Calculated properties

infinite-layer SrCuO2 [P4/mmm], substitutional gold impurity at the copper site, 1 in 8; DFT-r2SCAN; density of states within about 0.4 eV of the Fermi level: 0.171 states/eV per atom
Tl2PtCl4Br2 [I4/mmm], (101) surface, 11.4 Å film; DFT-HSE06; computed band gap: 2.69 eV
AcOCl [P4/nmm], (100) surface, 6.3 Å film; DFT-HSE06; surface energy: 0.75 J/m2
rhombohedral BiRhF6 [R-3], substitutional hafnium impurity at the bismuth site, 1 in 4; r2SCAN+D3(BJ); substitution energy: -5.98 eV